Calculated properties

gas-phase reaction SbMe2F → SbMe2 + F | PBE0-D3(BJ) | bond dissociation enthalpy at 298 K: 445.5 kJ/mol | reaction entropy at 298 K and 1 bar: 131 J/(mol K)
gas-phase reaction Ge(nPr)4 → Ge(nPr)3 + nPr | ωB97M-V//PBE0-D3(BJ) | bond dissociation enthalpy at 298 K: 323.8 kJ/mol | Gibbs energy of reaction at 298 K and 1 bar: 259 kJ/mol | Gibbs energy of reaction at 500 K and 1 bar: 212 kJ/mol | Gibbs energy of reaction at 700 K and 1 bar: 165 kJ/mol
the gas-phase reaction GeCl4(PH3) → GeCl4 + PH3 | ωB97M-V//PBE0-D3(BJ) (remark: not checked against measurements; a ligand is only loosely held) | bond dissociation enthalpy at 298 K: 4.0 kJ/mol | Gibbs energy of reaction at 298 K and 1 bar: -21 kJ/mol | Gibbs energy of reaction at 500 K and 1 bar: -42 kJ/mol | Gibbs energy of reaction at 700 K and 1 bar: -63 kJ/mol
gas-phase reaction SiH3(Me-amd) → SiH2(Me-amd) + H, Me-amd: N,N'-dimethylacetamidinato | ωB97M-V//PBE0-D3(BJ) | bond dissociation enthalpy at 298 K: 385.3 kJ/mol | Gibbs energy of reaction at 298 K and 1 bar: 348 kJ/mol | Gibbs energy of reaction at 500 K and 1 bar: 322 kJ/mol | Gibbs energy of reaction at 700 K and 1 bar: 296 kJ/mol
the gas-phase reaction SnCl2(NMe2)2 → SnCl(NMe2)2 + Cl | CCSD(T)//PBE0-D3(BJ) (remark: the program warned about an electronic state) | bond dissociation enthalpy at 298 K: 388.7 kJ/mol
gas-phase reaction Ti(C5Me5)(OEt)3 → Ti(C5Me5)(OEt)2 + OEt | PBE0-D3(BJ) (remark: not checked against measurements) | bond dissociation enthalpy at 298 K: 340.1 kJ/mol | reaction entropy at 298 K and 1 bar: 207 J/(mol K)
gas-phase reaction Ta(NEt)I3 → Ta(NEt)I2 + I | CCSD(T)//PBE0-D3(BJ) | bond dissociation enthalpy at 298 K: 335.3 kJ/mol
gas-phase reaction InCl2(acac) → InCl2 + acac, acac: acetylacetonato | r2SCAN-D4//PBE0-D3(BJ) (remark: not checked against measurements) | bond dissociation enthalpy at 298 K: 352.0 kJ/mol
gas-phase reaction Fe(MeCp)2 → Fe(MeCp) + MeCp | ωB97M-V//PBE0-D3(BJ) (remark: not checked against measurements; unsure, as CCSD(T) disagrees; a ground state's spin is unsure) | bond dissociation enthalpy at 298 K: 420.6 kJ/mol | Gibbs energy of reaction at 298 K and 1 bar: 347 kJ/mol | Gibbs energy of reaction at 500 K and 1 bar: 296 kJ/mol | Gibbs energy of reaction at 700 K and 1 bar: 246 kJ/mol
gas-phase reaction CdCl2 → CdCl + Cl | CCSD(T)//PBE0-D3(BJ) | bond dissociation enthalpy at 298 K: 374.1 kJ/mol
gas-phase reaction CoI → Co + I | ωB97M(2)//PBE0-D3(BJ) (remark: spin-orbit coupling is treated only roughly) | bond dissociation enthalpy at 298 K: 258.1 kJ/mol
gas-phase reaction Rh(allyl)(CO)2 → Rh(CO)2 + allyl | r2SCAN-D4//PBE0-D3(BJ) (remark: not checked against measurements) | bond dissociation enthalpy at 298 K: 308.8 kJ/mol
gas-phase reaction TiBr(NMe2)3 → TiBr(NMe2)2 + NMe2 | r2SCAN-D4//PBE0-D3(BJ) (remark: not checked against measurements) | bond dissociation enthalpy at 298 K: 330.3 kJ/mol
gas-phase reaction GeMe3(NEtMe) → GeMe2(NEtMe) + Me | ωB97M(2)//PBE0-D3(BJ) | bond dissociation enthalpy at 298 K: 328.2 kJ/mol
gas-phase reaction Zr(MeCp)F3 → Zr(MeCp)F2 + F | PBE0-D3(BJ) (remark: not checked against measurements) | bond dissociation enthalpy at 298 K: 611.8 kJ/mol | reaction entropy at 298 K and 1 bar: 146 J/(mol K)
gas-phase reaction Si(OMe)3(OPh) → Si(OMe)3 + OPh | PBE0-D3(BJ) (remark: not checked against measurements) | bond dissociation enthalpy at 298 K: 424.0 kJ/mol | reaction entropy at 298 K and 1 bar: 189 J/(mol K)
gas-phase reaction IrBr3 → IrBr2 + Br | r2SCAN-D4//PBE0-D3(BJ) (remark: not checked against measurements; a ground state's spin is unsure; spin-orbit coupling is treated only roughly) | bond dissociation enthalpy at 298 K: 223.5 kJ/mol
gas-phase reaction Ti(OMe)3(SMe) → Ti(OMe)3 + SMe | r2SCAN-D4//PBE0-D3(BJ) (remark: not checked against measurements) | bond dissociation enthalpy at 298 K: 297.0 kJ/mol
gas-phase reaction Pd(PF3)4 → Pd(PF3)3 + PF3 | ωB97M(2)//PBE0-D3(BJ) (remark: not checked against measurements) | bond dissociation enthalpy at 298 K: 92.5 kJ/mol
gas-phase reaction TiCl4(thf) → TiCl4 + THF, thf: tetrahydrofuran | PBE0-D3(BJ) (remark: not checked against measurements) | bond dissociation enthalpy at 298 K: 51.2 kJ/mol | reaction entropy at 298 K and 1 bar: 161 J/(mol K)
gas-phase reaction B(OtBu)3 → B(OtBu)2 + OtBu | PBE0-D3(BJ) (remark: not checked against measurements) | bond dissociation enthalpy at 298 K: 528.2 kJ/mol | reaction entropy at 298 K and 1 bar: 218 J/(mol K)
gas-phase reaction Ti(CF3)(OMe)3 → Ti(CF3)(OMe)2 + OMe | PBE0-D3(BJ) (remark: not checked against measurements; a species has a lower, rearranged form) | bond dissociation enthalpy at 298 K: 389.3 kJ/mol | reaction entropy at 298 K and 1 bar: 176 J/(mol K)
gas-phase reaction SiCp(OMe)3 → Si(OMe)3 + Cp | ωB97M(2)//PBE0-D3(BJ) (remark: not checked against measurements) | bond dissociation enthalpy at 298 K: 340.7 kJ/mol
the gas-phase reaction NbCl5(NH3) → NbCl5 + NH3 | CCSD(T)//PBE0-D3(BJ) (remark: not checked against measurements) | bond dissociation enthalpy at 298 K: 107.2 kJ/mol